- Pb4S3Se (Cmmm), -3% biaxial strain in the (001) plane: PBE maximum first-shell Se–neighbour separation r_max 3.057 Å, strain along the (001) plane normal 2.338 %
- CuSeS (Pca21): PBE maximum first-shell Se–neighbour separation r_max 2.211 Å